Simulation summary

## diamond cubic elemental silicon, antimony-silicon pair (Sb$_{\mathrm{Si}}$–Si$_{\mathrm{i}}$), spin state with total moment 0 μB for defect charge +3 and 1 μB for defect charge +2, metastable form of the defect at charge +2
DD-r2SCAN results
remark: the pair isn't bound at some charges
(2+/3+) CTL above the VBM: 0.21 eV
(2+/3+) CTL below the CBM: 0.94 eV

## interstitial B at a Σ5 (210)[001] symmetric tilt grain boundary in C1-structured NiSi$_{2}$, Γ = 1/1.30 atoms/nm²
DFT (r2SCAN) results
remark: not checked against measurements; may depend strongly on the coverage; the cut leaves faces that lie above the crystal's plain ones
Rice-Wang change in cleavage work per impurity atom (negative when embrittling), impurity at its minimum-energy site on either cleaved surface: -0.04 eV
areal change in separation energy caused by the solute, for the most favorable site on either fracture surface: 0.00 J/m2

## reaction Ti(N(CH3)2)3Cp(g) + 25/8 SiH2I2(g) → TiSi(s) + SiI4(g) + 3 CH3NCH2(g) + 5/2 C2H4(g) + 9/8 SiI2(g) + 17/8 H2(g)
CCSD(T) with measured sublimation enthalpies and rev-vdW-DF2's formation energy of the solid results
ΔH(298 K) of reaction: 5.31 eV

## wurtzite GaN in P63mc, Ca on Ga's site next to interstitial Ga, in its lowest form at each charge
DD-r2SCAN results
remark: not checked against measurements
lowest eigenvalue of the elastic dipole tensor in charge state 0 (positive for lattice expansion): 26.9 eV
median of the three elastic dipole tensor eigenvalues for the defect with charge 0 (positive when the crystal tends to expand): 36.8 eV
largest principal value of the elastic dipole tensor in charge state 0 (positive for lattice expansion): 50.9 eV

## polar orthorhombic (Pca21) ZrO$_{2}$ with N on 1.56% of the anion sites and H on 1.56% of the anion sites, no applied stress or strain, modeled with a Zr$_{32}$O$_{62}$NH cell
r2SCAN+rVV10 results
crystal density: 6.006 g cm⁻³
effective infrared-active mode frequency: 312 cm-1

## gaseous VO(OMe)2, name: dimethoxooxovanadium
binary-encounter-Bethe (BEB) theory on G0W0 levels//ωB97X-D3(BJ) results
remark: not checked against measurements
electron-impact TICS at 70 eV: 14.6 Å²
electron-impact TICS at 100 eV: 14.7 Å²
electron-impact TICS at 200 eV: 12.4 Å²
electron-impact TICS at 500 eV: 7.65 Å²
electron-impact TICS at 1000 eV: 4.73 Å²

## the reaction Mo(N(CH3)2)4* → Mo(N(CH3)2)3* + N(CH3)2* on Mo(321) precovered with 7.2 C per nm², 1.67 nm² cell
optB88-vdW//rev-vdW-DF2 results
remark: the same calculation in rev-vdW-DF2 missed its lab check on clean surfaces' barriers; the surface itself rearranges
E$_{a}$ of the reverse step, with the products adsorbed apart as the reference: 2.89 eV
energy of the activated complex relative to the reactant in the gas phase: -4.52 eV

## indium zinc oxide (amorphous, 1 In per 2 Zn), In atom (bonded to 6 O; 3.75 Å from the defect) at interstitial H (charge -1; as H on metal; nearest metals Zn at 1.6 Å, In at 1.8 Å, Zn at 2.4 Å, Zn at 2.9 Å and Zn at 3.1 Å)
LAK on r2SCAN geometries results
remark: such values missed their lab check, which had only other elements; a learned potential made the glass; usually not the lowest form at this charge; the sign means little, as η is near 1
¹¹⁵In quadrupolar coupling constant C_Q: 122 MHz

## amorphous mixed oxide of indium, gallium and zinc in the atomic proportions 1:1:2, Ga atom (bonded to 4 O; 3.01 Å from the defect) at an O vacancy holding two H (charge 0; as two H on metals; the missing O was bonded to 1 Ga and 2 Zn; nearest metals Ga at 1.9 Å, Zn at 1.9 Å, Zn at 2.1 Å, Zn at 3.1 Å and Ga at 3.3 Å)
LAK on r2SCAN geometries results
remark: such values missed their lab check; a learned potential made the glass
C_Q(⁷¹Ga): -16.3 MHz

## aqueous half-reaction [TiOF(H2O)4]⁺ + e⁻ ⇌ [TiF(OH)2(H2O)3]
PBE0-D3(BJ)/SMD//B3LYP-D4 with no outer waters and a literature proton hydration energy results
remark: the same calculation in ωB97M-V/SMD missed its lab check; the method's mean absolute error on like measurements is 0.38 V
standard-state reduction potential referenced to SHE: -0.48 V

## HfO$_{2}$ (amorphous) on WSe$_{2}$ (monolayer), Se vacancy (charge -1; spin moment 1 μB; 1.6 Å into the monolayer WSe2 from the interface; nearest its centre are W at 2.4 Å, W at 2.4 Å and W at 2.6 Å) in a stack
PBEsol on HSE06+D3(BJ) geometries results
remark: atoms' shifts narrowly missed their lab check; one small model of the interface
change in W 4f binding energy on introducing the defect (initial-state model, 2-atom average at 2.4 Å from the defect centre): -0.43 eV
defect-induced initial-state W 4f CLS of a single atom at 2.6 Å from the centre of the defect: -0.61 eV
defect-induced initial-state O 1s CLS of a single atom at 3.0 Å from the centre of the defect: -0.09 eV
defect-induced initial-state Se 3d CLS of a single atom at 3.1 Å from the centre of the defect: -0.34 eV
change in Se 3d binding energy on introducing the defect (initial-state model, 4-atom average at 3.2 Å from the defect centre): -0.31 eV
defect-induced initial-state Se 3d CLS of a single atom at 3.3 Å from the centre of the defect: -0.32 eV

## amorphous mixed oxide of indium, gallium and zinc in the atomic proportions 2:1:3, O atom (bonded to 4 Zn; 3.82 Å from the defect) at interstitial H (charge +1; as a hydroxyl; nearest metals In at 2.5 Å, In at 2.7 Å, In at 2.8 Å, Zn at 2.9 Å and Zn at 3.1 Å)
HSE06 on r2SCAN geometries results
remark: such values missed their lab check; a learned potential made the glass
nuclear quadrupole coupling constant C_Q of ¹⁷O: 2.51 MHz

## Al substituting for Mo at the coincidence interface of tetragonal MoSi2(110) with β-Si3N4(0001), substituting on the most open Mo site, one solute atom per 0.53 nm², matched at 3:1 surface cells, rotated by 29.9°, Si3N4 strained by 3.1% and 2.8%
DFT (r2SCAN) results
remark: not checked against measurements; an idealized interface, with no sites tried inside the Si3N4
impurity segregation energy with respect to a substitutional lattice site in bulk MoSi$_{2}$ (negative if bound): -2.92 eV

## amorphous phase of InGaZnO$_{4}$ (270 K/ps quench), O atom (of a hydroxyl; neighbours Ga at 2.06 Å (which has 5 O), Zn at 2.14 Å (5 O), In at 2.17 Å (6 O); H at 0.964 Å; 0.96 Å from the defect) at interstitial H (charge +1; as a hydroxyl; nearest metals Ga at 2.3 Å, In at 2.5 Å, Ga at 2.5 Å, Zn at 2.6 Å and Ga at 2.7 Å), smeared by 1 eV, energy axis anchored to the peak position measured for ZnO
r2SCAN with a full core hole results
remark: such values missed their lab check; a learned potential made the glass
onset energy of the oxygen K-edge NEXAFS spectrum at the 0.25 Mb level: 533.60 eV
O K-edge XAS centroid (528–548 eV): 539.63 eV
E$_{peak}$ (O K-edge XAS, peak 1 of 3): 535.5 eV
photon energy of O K-edge absorption peak 2 of 3: 541.2 eV
energy position of peak 3 of 3 in the O K-edge absorption spectrum: 544.7 eV

## gaseous Zr(NMe2)(OH)3, name: (dimethylamido)trihydroxozirconium
binary-encounter-Bethe (BEB) theory on G0W0 levels//ωB97X-D3(BJ) results
remark: not checked against measurements
k$_{iz}$ (Maxwellian, T$_{e}$ = 2 eV): 5.8e-16 m³/s
k$_{iz}$ (Maxwellian, T$_{e}$ = 3 eV): 4.3e-15 m³/s
k$_{iz}$ (Maxwellian, T$_{e}$ = 5 eV): 2.6e-14 m³/s
k$_{iz}$ (Maxwellian, T$_{e}$ = 10 eV): 1.3e-13 m³/s

## Ti in P63/mmc, Cl migration by the interstitial mechanism
r2SCAN+rVV10 on rescaled r2SCAN geometries results
remark: not checked against measurements
activation energy for migration in the (001) plane neglecting zero-point energy: 1.25 eV
diffusion barrier in the (001) plane with r2SCAN zero-point correction: 1.23 eV